DFT results

Calculations on the reaction Mo(CO)6 → Mo(CO)5* + CO* at a full inhibitor layer of hexafluoroacetylacetone (enol) (bound by Hhfac → C5HO2F6* + ½ H2; 2.8 per nm²) on pristine (100) surface of TiN (1.78 nm² cell, gas at 10 Pa) with transition-state theory on rev-vdW-DF2//r²SCAN+rVV10 (remark: not checked against measurements; from a constrained structure, not a true saddle; its electronic state is in doubt; with estimated vibrations) yield a base-10 logarithm of the unimolecular rate constant from the adsorbed state in s⁻¹ at 250 °C of -39.5.
Calculations on the reaction Ru(tmm)(CO)2* + H2 → Ru(tmm)(CO)2(H2) (which leaves the surface) on amorphous HfO2 with 6.7 OH per nm², carrying the product of Ru(tmm)(CO)3 → Ru(tmm)(CO)2* + CO (1.19 nm² cell) with r²SCAN+rVV10 (remark: one patch of a glass that a learned potential made; the reference surface relaxed to a lower form) yield a transition-state Bader charge of the reacting O atom of -1.28 e and a transition-state Bader charge of the reacting Ru atom of 0.85 e.
Calculations on the reaction O-H* + MoCl5 → O-MoCl4* + HCl at a full inhibitor layer of bis(dimethylamino)dimethylsilane (bound by SiMe2(NMe2)2 + H* → SiC4H12N* + C2H7N; 2.0 per nm²) on native oxide of molybdenum, modeled as amorphous MoO<sub>3</sub> with 4.1 OH per nm² (1.46 nm² cell) with r²SCAN+rVV10 (remark: not checked against measurements; one patch of a glass that a learned potential made) yield a reaction energy with the products still adsorbed, referenced to the separated reactants of -0.61 eV and a reaction energy between isolated reactants and isolated products of -0.29 eV.
With transition-state theory on ωB97M-V//r²SCAN+rVV10, we obtain for the reaction O-H* + MoO2Cl2 → O-MoO2Cl* + HCl at a full inhibitor layer of (dimethylamino)dimethyl(3,3,3-trifluoropropyl)silane (bound by SiMe2(C2H4CF3)(NMe2) + H* → SiC5H10F3* + C2H7N; 2.1 per nm²) on a-SiO<sub>2</sub> (4.1 OH/nm²) (1.45 nm² cell, gas at 10 Pa) (remark: not checked against measurements; an unconfirmed saddle; one patch of a glass that a learned potential made; the slab has a lower form; with estimated vibrations) a log10 of net reaction events per site per second at 250 °C, disregarding competing reactions of -4.0, a log10 of net reaction events per site per second at 400 °C, disregarding competing reactions of -3.3 and a log10 of net reaction events per site per second at 550 °C, disregarding competing reactions of -2.9.
Calculations on the reaction [C4H9S]* + HfCl4 → Cl* + [C4H9S]HfCl3 at a full inhibitor layer of butanethiol (bound by BuSH → C4H9S* + ½ H2; 5.7 per nm²), less one molecule per cell, on bare Ru(0001) (1.57 nm² cell, gas at 10 Pa) with transition-state theory on r²SCAN+rVV10 (remark: not checked against measurements; from a constrained structure, not a true saddle; the top may be a constrained point on the way into the layer; with estimated vibrations) yield a log₁₀ of the Arrhenius prefactor for the surface reaction starting from the adsorbed state, in s⁻¹, at 250 °C of 12.4 and a base-10 logarithm of the unimolecular rate constant from the adsorbed state in s⁻¹ at 250 °C of 0.7.
Calculations on the reaction Mo(NMe2)2(NMe2·H)* + H2 → MoH(NMe2)(NMe2·H)* + HNMe2 on amorphous Ta2O5 with 4.7 OH per nm², carrying the product of O-H* + Mo(NMe2)4 → O-Mo(NMe2)3* + HNMe2 (with further changes of bonds) (1.27 nm² cell) with r²SCAN+rVV10 (remark: not checked against measurements; one patch of a glass that a learned potential made; the precursor's own reaction is doubtful; the slab has a lower form) yield a surface reaction barrier starting from the adsorbed state of 1.01 eV, a transition-state energy referenced to the reactants at infinite separation of 0.87 eV, a reaction energy with the products still adsorbed, referenced to the separated reactants of -0.05 eV, a reaction energy between isolated reactants and isolated products of 0.74 eV and a desorption energy of the gaseous by-product of 0.79 eV.
With transition-state theory on r²SCAN+rVV10, we obtain for the reaction MoO2Cl2 → MoO2Cl* + Cl* at a full inhibitor layer of 1,3-diisopropylimidazol-2-ylidene (bound by IiPr → C9H15N2* + ½ H2; 2.0 per nm²), less one molecule per cell, on Mo(110) (clean surface) (1.54 nm² cell, gas at 10 Pa) (remark: not checked against measurements; an upper limit; with estimated vibrations) a log10 of the reactive sticking coefficient at 400 °C of 0.0.
With transition-state theory on optB88-vdW//r²SCAN+rVV10, we obtain for tetrakis(dimethylamido)hafnium adsorbed on a full inhibitor layer of butyltrihydroxysilane (bound by Si(nBu)(OH)3 → SiC4H11O3* + ½ H2; 5.4 per nm²), less one molecule per cell, on bare Cu(111) (1.48 nm² cell, gas at 10 Pa) (remark: not checked against measurements; the reference layer relaxed to a lower form; with estimated vibrations) a log10 of the equilibrium fractional coverage of the molecular (non-dissociated) precursor state at 250 °C, ignoring its reactions of -8.3.
Calculations on the reaction Ru(dmbd)(CO)3 → C9H9O3Ru* + H* (by C-H scission, with the H going to the surface's N; Ru(dmbd)(CO)3 = tricarbonyl(2,3-dimethylbutadiene)ruthenium) on distorted cubic TaN(100), bare (1.54 nm² cell) with rev-vdW-DF2//r²SCAN+rVV10 (remark: r2SCAN+rVV10 missed its lab check on barriers; a structure isn't fully relaxed; includes a rearrangement of the surface; its electronic state is in doubt; the adsorbed molecule has a nearly broken bond; the ideal slab's distortion is peculiar to this cell) yield a surface reaction barrier starting from the adsorbed state of 1.53 eV.
With transition-state theory on rev-vdW-DF2//r²SCAN+rVV10, we obtain for the reaction O-H* + Ru(tmm)(CO)3 → O-Ru(CO)3(tmm·H)* (Ru(tmm)(CO)3 = tricarbonyl(trimethylenemethane)ruthenium) at a full inhibitor layer of 3-hexyne (bound by hexyne + H* → C6H11*; 2.8 per nm²), less one molecule per cell, on wurtzite CoO(0001) with 5.7 bridging OH per nm² (a model of cobalt's native oxide) (1.40 nm² cell, gas at 10 Pa) (remark: not checked against measurements; this method nearly closes the oxide's gap; with estimated vibrations) a base-10 logarithm of the unimolecular rate constant from the adsorbed state in s⁻¹ at 250 °C of 1.0.
With optB88-vdW//r²SCAN+rVV10, we obtain for the reaction Mo(PhEt)2 → Mo(PhEt)* + PhEt (Mo(PhEt)2 = bis(ethylbenzene)molybdenum) on 4H-SiC(0001), with one OH on each top Si atom (0.98 nm² cell) (remark: not checked against measurements; on the hexagonally stacked one of this polytype's two terraces; the path was followed in a higher electronic state) a reaction energy with the products still adsorbed, referenced to the separated reactants of 0.14 eV and a desorption energy of the gaseous by-product of 0.88 eV.
Calculations on the reaction [C5H4N]* + MoCl5 → Cl* + [C5H4N]MoCl4* at a full inhibitor layer of pyridine (bound by pyridine → C5H4N* + ½ H2; 4.2 per nm²) on Pt(111) (clean surface) (1.67 nm² cell) with rev-vdW-DF2//r²SCAN+rVV10 (remark: not checked against measurements; from a constrained structure, not a true saddle; the adsorbed precursor is ionized, so this holds only at about one per cell) yield a surface reaction barrier starting from the adsorbed state of 1.69 eV.
With r²SCAN+rVV10, we obtain for the reaction hexyne → C6H10* (in which the surface's O-H bond parts; hexyne = 3-hexyne) on model Ru native oxide: disordered RuO<sub>2</sub> overlayer on Ru(0001), 3.8 OH per nm² (1.57 nm² cell) (remark: one patch of a glass that a learned potential made) a length of the new C-O bond in the product (shorter of two) of 1.33 Å and a length of the new C-O bond in the product (longer of two) of 1.37 Å.
Calculations on the reaction HfCl4 → HfCl3* + Cl* at a full inhibitor layer of octylphosphonic acid (bound by OctPO3H2 → PC8H18O3* + ½ H2; 5.4 per nm²) on W(110) (clean surface) (1.48 nm² cell, gas at 10 Pa) with transition-state theory on r²SCAN+rVV10 (remark: not checked against measurements; a higher saddle may lie on the way; from a constrained structure, not a true saddle; includes a rearrangement of the surface; other bonds change too; the inhibitors move aside, over an unknown barrier; with estimated vibrations) yield a log10 of the back-reaction rate constant in s⁻¹ at 250 °C of -6.4.
Calculations on the reaction O-H* + Ru(EtCp)2 → O-Ru(EtCp)* + EtCpH (Ru(EtCp)2 = bis(ethylcyclopentadienyl)ruthenium) at a full inhibitor layer of (dimethylamino)trimethylsilane (bound by SiMe3(NMe2) + H* → SiC3H9* + C2H7N; 2.8 per nm²), less one molecule per cell, on hydroxyl-covered wurtzite ZnO(0001) (bridging OH coverage 5.6 nm⁻²) (1.44 nm² cell) with r²SCAN+rVV10 (remark: an unconfirmed saddle; the polar slab has an unscreened field) yield a reacting H–C bond distance at the saddle point of 1.28 Å, a reacting Ru–O bond distance at the saddle point of 1.99 Å, a reacting O–H bond distance at the saddle point of 1.36 Å, a smallest of 5 reacting Ru–C interatomic distances at the saddle point of 2.18 Å and a largest of 5 reacting Ru–C interatomic distances at the saddle point of 3.19 Å.
With transition-state theory on HSE06-D3(BJ)//r²SCAN+rVV10, we obtain for the reaction O-H* + MoF6 → O-MoF5* + HF (with that O pulled off the surface in the product's settled form) on a-InGaZnO<sub>4</sub> (6.9 OH/nm²) (1.16 nm² cell, gas at 10 Pa) (remark: r2SCAN+rVV10 missed its lab check on sticking probabilities; a lower, reacted state exists; one patch of a glass that a learned potential made; other bonds change too; the slab has a lower form; with estimated vibrations) a log10 of the back-reaction rate constant in s⁻¹ at 250 °C of 7.5 and a log10 of the reactive sticking coefficient at 250 °C of 0.0.
With r²SCAN+rVV10, we obtain for the reaction C8H18O3P* + H2O → OctPO3H2 + OH* at a full inhibitor layer of octylphosphonic acid (bound by OctPO3H2 + NH2* → PC8H18O3* + NH3; 4.3 per nm²) on a-Si<sub>3</sub>N<sub>4</sub> with 4.3 NH<sub>2</sub>/nm² and 4.3 NH/nm² (1.16 nm² cell) (remark: its edge-sharing tetrahedra may be unusually reactive; one patch of a glass that a learned potential made; the slab has a lower form) an interatomic distance across the newly formed H–N bond in the relaxed product of 1.01 Å and an interatomic distance across the newly formed O–Si bond in the relaxed product of 1.63 Å.
Calculations on the reaction O-H* + MoCl5 → O-MoCl4* + HCl at a full inhibitor layer of phenylphosphonic acid (bound by PhPO3H2 + OH* → PC6H6O3* + H2O; 3.6 per nm²) on a-Al<sub>2</sub>O<sub>3</sub> (7.2 OH/nm²) (1.11 nm² cell) with rev-vdW-DF2//r²SCAN+rVV10 (remark: not checked against measurements; one patch of a glass that a learned potential made; other bonds change too; the slab has a lower form) yield a reaction energy with the products still adsorbed, referenced to the separated reactants of 2.11 eV and a reaction energy between isolated reactants and isolated products of 2.14 eV.
Calculations on the initial uptake of diethylzinc with no inhibitor on bare Mo(110) versus amorphous HfO2 with 6.7 OH per nm² (precursor at 10 Pa) with transition-state theory on rev-vdW-DF2//r²SCAN+rVV10 (no better than guessing on published processes) (remark: this method missed its lab check on sticking probabilities; first steps on ideal surfaces, not a film's selectivity; one patch of a glass that a learned potential made; this approach missed its lab check on selectivity; uptake on Mo(110) may be too high) yield a log10 of the ratio of the uptake rate on Mo(110) to that on HfO<sub>2</sub> at 150 °C of 2.9, a log10 of the ratio of the uptake rate on Mo(110) to that on HfO<sub>2</sub> at 250 °C of 3.4 and a log10 of the ratio of the uptake rate on Mo(110) to that on HfO<sub>2</sub> at 350 °C of 3.7.
Calculations on the reaction C4H10O3P* + H* → C4H10 + HO3P* at a full inhibitor layer of butylphosphonic acid (bound by BuPO3H2 + OH* → PC4H10O3* + H2O; 1.4 per nm²) on amorphous WO3 with 4.1 OH per nm² (a model of tungsten's native oxide) (1.46 nm² cell) with transition-state theory on HSE06-D3(BJ)//r²SCAN+rVV10 (remark: r2SCAN+rVV10 missed its lab check on layers' densities and losses; a lower path may exist; one patch of a glass that a learned potential made; with estimated vibrations) yield a decadic logarithm of the rate constant for the forward step in s⁻¹ at 250 °C of -13.8.